## SiH3SiHSiH3 on Me-amd-precovered Ni/Si-terminated NiSi(111) (1.9 Me-amd/nm²), 1.54 nm² cell, Me-amd: N,N'-dimethylacetamidinate
rev-vdW-DF2 results
remark: the layer rearranges into a higher form than its reference, and a lower one may exist; the search may have missed a lower arrangement of the layer
shortest bond from adsorbate Si to surface Si: 2.37 Å
largest Si-H bond length inside the adsorbate: 1.51 Å
r(Si–Si) within the adsorbate: 2.35 Å

## cadmium telluride (CdTe), P-P pair (PTe–PTe), charge +2, C1 symmetry, atom: the other of the defect's two P, with 1 P, 2 Cd and 1 Te as neighbours
r2SCAN meta-GGA results
on-site force constant along the stiffest axis (all other atoms fixed): 13.0 eV/Å²
second-largest eigenvalue of the single-atom Hessian (all other atoms frozen): 8.78 eV/Å²
on-site force constant along the softest direction (all other atoms fixed): 6.12 eV/Å²

## bare W(110), ordered monolayer of the phosphonic acid C6H2F5O3P (R-PO(OH)2 → RPO3H* + ½ H2, R = pentafluorophenyl)
BEEF-vdW on rev-vdW-DF2 geometries results
remark: this kind of calculation missed its lab check
packing density with the lowest energy per molecule among 2.83, 3.54 and 4.04: 3.54 molecules/nm²

## hydroxylated MgO(111), 13.1 bridging OH/nm², etch step *Mg + *OH + HF(g) + H2O(g) → *Mg-F + H2O(g) + H2O(g) (HF turning OH into H2O, with H2O as the proton's relay), supercell cross-section 0.91 nm²
r2SCAN+rVV10 results
vacuum-referenced highest occupied eigenvalue of the slab prior to the step: -3.82 eV
LUMO level of the slab before the etch step (E_vac = 0): -0.60 eV
vacuum-referenced energy of the slab's highest occupied state after reaction and desorption of any volatile product: -4.11 eV
slab LUMO energy vs. vacuum after reaction, with any gas-phase product removed: -0.82 eV

## near-interface N_O in an a-HfO2/a-InGaZn4O7 stack, 0.2 Å from interface 2 in a-InGaZn4O7, coordinated by 2 Hf and 1 Zn
TASK results
remark: one site in one model; a metastable level in HSE06; the glass itself may hold the carrier; includes a wider rearrangement of the stack; not converged with the cell's size; the same calculation in HSE06 missed its lab check
+3/+2 trap level above the valence band edge of amorphous InGaZn4O7: 1.65 eV

## α-cristobalite SiO2(101) with 2.4 OSiMe3 and 2.4 OH per nm², Si atom (in a molecule with no bond to the surface; bonded to 3 O and C) of intact adsorbed SiPh(OMe)3, coverage 0.61 per nm²
r2SCAN on r2SCAN+rVV10 geometries results
remark: one of several forms of this termination
ground-state Bader charge of Si: 3.10 e
final-state Bader charge of Si, including the core-hole charge: 2.98 e
ΔN_Bader of the adsorbate (core-hole state minus ground state, overestimates charge transfer): 0.06

## zinc-blende GaP (space group F-43m), Hf on Ga's site, charge 0, spin 1/2, about D2 symmetry, nucleus: Ga with 4 P at 2.35 to 2.36 Å, 7.74 Å from the atom with the most spin, mean of 4 alike
r2SCAN on HSE06 geometries results
spin density integrated over the atom's Voronoi cell: 0.003 electrons

## cubic tungsten mononitride (WN) (space group Pm-3m, no. 221), Cd-for-W substitution (CdW), rich limits from the elemental reference phases or the onset of spontaneous vacancy formation, neglecting secondary compound phases
optB86b-vdW on r2SCAN geometries results
remark: not checked against measurements
defect formation energy of dissolved Cd, W-rich chemical potentials, bulk Cd reference: 4.27 eV
defect formation energy of dissolved Cd, N-rich chemical potentials, bulk Cd reference: 3.19 eV

## orthorhombic titanium monosilicide (TiSi) (space group Pnma, no. 62), Ga-for-Si substitution (GaSi)
PBEsol on r2SCAN geometries results
remark: not checked against measurements
solution energy of Ga relative to bulk Ga and bulk Si: 0.66 eV

## amorphous In-Ga-Zn oxide (In:Ga:Zn = 2:3:1), In atom (with a share of the trapped electrons; neighbours O at 2.12, 2.22, 2.30 and 2.40 Å; nearest metal Ga at 2.75 Å; 1.8 Å from the defect) at an O vacancy (charge 0; the missing O was bonded to 1 In, 1 Ga and 1 Zn; nearest metals In at 1.8 Å, Ga at 2.0 Å, Zn at 2.2 Å, In at 3.3 Å and In at 3.5 Å)
LAK on r2SCAN geometries results
remark: such values missed their lab check, which had only other elements; a learned potential made the glass; includes a lasting rearrangement of the glass
¹¹⁵In quadrupole coupling C_Q (eQV_zz/h): -350 MHz
electric field gradient asymmetry parameter: 0.34

## tetragonal ordered In0.5Al0.5P (space group P-4m2, no. 115), Pd-for-In substitution (PdIn), chemical potentials referenced to the elemental phases
r2SCAN with HSE06 band edges results
remark: not checked against measurements
formation energy with the Fermi level at midgap: 1.83 eV
q minimizing the formation energy E_f(q) at E_F = E_g/2 above the VBM: -1 e

## H_i near the SiO2/Si0.75Ge0.25(110) interface, Si0.75Ge0.25 strained to Si, 0.4 Å into the amorphous SiO2 from interface 1, bonded to 1 Si at charge +1, bonded to 1 Si at charge -1, Fermi level at the VBM of Si0.75Ge0.25, against H2 molecules
HISS results
remark: one site in one model; not checked against measurements
formation energy of the defect with charge q = +1: 0.33 eV
formation energy of the defect with charge q = 0: 1.63 eV

## bare Pt(111), surface Pt atom (bonded to 9 Pt, and to Si of the adsorbate; 0.1 Å above the adsorbate-free surface's top heavy atom; one of 2 alike) beside reacted SiH3(NiPr2) (split into C6H14NSi (on Pt) and 3 × H (on Pt)), coverage 0.94 per nm²
r2SCAN on r2SCAN+rVV10 geometries results
remark: other products may be lower
ground-state Bader charge of Pt: -0.47 e
final-state Bader charge of Pt, including the core-hole charge: -0.33 e
highest minus lowest initial-state Pt 4f7/2 core-level shift (CLS) among like atoms: 0.12 eV

## clean monoclinic ZrO2(-111) surface, etch step *OH + *OH → *O + H2O(g) (H2O forming from OH and a neighbouring OH; once the site has reacted with 2 HCl), 1.33 nm^2 surface supercell
transition-state theory on r2SCAN+rVV10 results
remark: not checked against measurements; the initial surface may have a lower form; the products lie above the transition state
log10 k for crossing the barrier at 25 °C (k in s⁻¹): -11.0
log10 k for crossing the barrier at 250 °C (k in s⁻¹): -0.6
log10 k for crossing the barrier at 600 °C (k in s⁻¹): 5.0

## (2×1)-reconstructed Ge(100) surface with one Ge–OH and one Ge–H per dimer, all Ge–OH on the same side of the row, N atom (in C4H13N2Si; bonded to 2 C and Si) of the adsorbed product of the step O-H* + SiH(NMe2)3 → O-SiH(NMe2)2* + HNMe2, adsorbate coverage of 0.78 per nm²
PBEsol ΔSCF on r2SCAN+rVV10 geometries results
remark: its lab check passed, but had no case like this; the product may have lower forms
N 1s core ionization energy (relative to the vacuum level of the surface with no adsorbate, calibrated using one experimental peak): 403.13 eV

## the first transition state in the aqueous cleavage of the Si-N bond of SiF3-NHSiF3 (a cluster model of silicon nitride) by OH⁻, 3 further explicit waters, etchant at 1 mol/L, associative path; at this point: Si-O forms and 2 H transfers
B3LYP-D4/C-PCM results
interatomic distance r(Si-N) for the bond to the departing group: 1.694 Å
magnitude of the imaginary wavenumber: 1106 cm^-1
silicon–oxygen separation along the forming bond: 1.922 Å
angle between the incoming and leaving groups at the reaction center: 91 °

## ZnTe (space group F-43m) doped with 5.6×10²⁰ cm⁻³ Cl occupying 3.12% of the Te sublattice, neutral dopants in a periodic supercell, lattice constants fixed at the undoped r2SCAN+rVV10 values, without SOC
TASK on r2SCAN geometries results
remark: not checked against measurements
Fermi energy measured from the bottom of the conduction band for rigid filling of the undoped host bands with as many electrons: 0.473 eV
DOS at the Fermi level in the rigid-band approximation (undoped host, same electron density): 3.8e+21 per eV per cm³

## 4H-silicon carbide, B-vacancy pair (BC–VSi), hk configuration, C(h) and Si(k) sites, total magnetic moment 1 μ_B for q = -2 and 0 μ_B for q = -3
r2SCAN meta-GGA results
remark: the same atoms are lower as another defect
offset ΔQ of the potential energy curve minima for charge states -2 and -3: 0.63 amu^½ Å
largest atomic displacement between the -2 and -3 charge states: 0.06 Å

## cluster of 4 Mg atoms on the bare InP(110) surface, lowest-energy geometry found, no chemical reaction with the support
r2SCAN+rVV10 results
remark: this method missed its lab check; the intact adatom is only metastable; a much lower form may have been missed; rests on an intact structure that is metastable against reacting with the surface; the flat form isn't level
energy gain per atom on clustering of isolated adatoms (positive if clustering is favourable): -0.19 eV

## cubic palladium (Pd) (space group Fm-3m, no. 225), interstitial He diffusion
r2SCAN+rVV10 on rescaled r2SCAN geometries results
remark: not checked against measurements; run without spin, though r2SCAN would give the crystal moments
migration barrier for 3D diffusion without ZPE correction: 0.12 eV
3D diffusion barrier with r2SCAN zero-point correction: 0.09 eV

## vapor-phase conversion of BH2CH3 and SiH4 into BH3 and SiH3CH3 by exchange of ligands
ωB97M-V//ωB97X-D3(BJ) results
Eckart tunneling correction factor for the highest transition state at 100 °C: 1
Eckart tunneling correction factor for the highest transition state at 200 °C: 1
Eckart tunneling correction factor for the highest transition state at 300 °C: 1
Eckart tunneling correction factor for the highest transition state at 400 °C: 1

## (0001)-oriented β-Si3N4 with 6.0 NH2 and 6.0 NH surface species per nm², band of the twist of CH2 bonded to C and Ru (mixed with the rock of CH2 bonded to C and Ru; the lower in wavenumber of 2 such; one mode per cell) at the reacting site after the step Ru(dmbd)(CO)3 → Ru(dmbd)(CO)2* + CO (dmbd = 2,3-dimethylbutadiene), supercell cross-section 1.5 nm²
r2SCAN+rVV10 results
remark: such values missed their lab check in r2SCAN+rVV10; the product may have lower forms
harm. freq.: 777 cm^-1

## N-terminated ε-TaN(10-11) surface with one N atom 0.8 Å below it replaced by In, optimized geometry has In off its nominal site
rev-vdW-DF2 results
In height above the topmost atoms of the clean surface: 1.05 Å
off-centre displacement of the indium atom: 1.94 Å
In–N nearest-neighbour distance: 2.42 Å
In–Ta nearest-neighbour distance: 2.87 Å
Bader charge on In: 0.01 e
largest atomic displacement in the host lattice: 0.14 Å

## dissociation of adsorbed CH3CH(CH3)OH into adsorbed CH3CH(CH2)OH and H on Mo(110) with 1.7 preadsorbed ethylbenzene molecules per nm², 1.75 nm² cell, PhEt: ethylbenzene
harmonic transition-state theory on RPBE//rev-vdW-DF2 results
remark: the search may have missed a lower arrangement of the layer; may be too fast, as any rise to the separated fragments isn't counted; the reactant is unbound in this method, so this means little
log10(k_1/s⁻¹), forward step, T = 200 °C: 4.6
log10(k_1/s⁻¹), forward step, T = 300 °C: 6.0
log10(k_1/s⁻¹), forward step, T = 400 °C: 7.0

## BAs (space group F-43m) doped with 5.7×10²⁰ cm⁻³ O occupying 1.56% of the As sublattice, neutral dopants in a periodic supercell, undoped r2SCAN lattice parameters, C_2v site symmetry, without SOC
r2SCAN meta-GGA results
remark: not checked against measurements; another form is close in energy, and other methods may prefer it
total magnetization per dopant atom: 1 μ_B
local magnetic moment of O: 0.03 μ_B
magnetic moment on the atoms neighboring O: 0.41 μ_B

## aq. reaction producing SnF3(OOH) + Sn(OH)4 from H2O2 + Sn(OH)3(OSnF3), in pure water, 1 M undissociated molecules, continuum solvation only
ωB97M-V/SMD//B3LYP-D4 results
remark: checked against only a few measurements
Δ_rG(25 °C): 25.6 kJ mol⁻¹
electronic reaction energy ΔE: 36.4 kJ mol⁻¹

## polar orthorhombic (Pca21) ZrO2 with Mg on 6.25% of the cation sites and Nb on 12.5% of the cation sites, stress-free, one quasi-random Zr26Nb4Mg2O64 cell, single domain, axis 1 the long one and 3 along the polarization as counted from fluorite
r2SCAN meta-GGA results
remark: not checked against measurements
d33: -2.0 pm/V
d31: -8.4 pm/V
d32: -3.0 pm/V
d15: -5.8 pm/V
d24: 10.2 pm/V
effective piezoelectric coefficient d33,f of a clamped film along c: -4.66 pm/V

## aluminum nitride (AlN), Sc-vacancy pair (ScAl–VAl), overall spin moment 2 μB when the defect charge is -1, 1 μB when it is -2
HSE06 hybrid DFT results
remark: such values missed their lab check
full width at half maximum of the emission band at 0 K for hole capture at charge -2: 0.47 eV

## amorphous In-Zn oxide (In:Zn = 5:1), O atom (bonded to 4 In at 2.08 to 2.27 Å), defect-free, quenched sample 4
LAK on r2SCAN geometries results
remark: such values missed their lab check; a learned potential made the glass
C_Q (e²qQ/h) of ¹⁷O: -1.87 MHz

## zinc blende Si0.5Ge0.5 (space group F-43m, no. 216), Tc-for-Si substitution (TcSi), an ordered alloy, charge 0, spin 1/2, about D2d symmetry
DD-PBE0 on HSE06 geometries results
spin population summed over all Ge atoms: -0.04 electrons
spin population summed over all Si atoms: 0.09 electrons
spin population summed over all Tc atoms: 0.95 electrons

## P42/nmc tetragonal Hf0.5Zr0.5O2, Zn on 3.12% of cation sites, compensating O vacancies on 1.56% of O sites, epitaxial constraint: polar phase (001), biaxial strain -2%, orientation of lowest energy for this phase, 1 SQS, Zr16Hf15ZnO63
HSE06 on r2SCAN+rVV10 geometries results
remark: the same calculation in r2SCAN+rVV10 missed its lab check
ΔE relative to the polar Pca2_1 film: 23.9 meV per formula unit

## gaseous PhEt, name: ethylbenzene
binary-encounter-Bethe (BEB) theory on G0W0 levels//ωB97X-D3(BJ) results
remark: not checked against measurements
electron energy at the peak of the ionisation cross section: 72 eV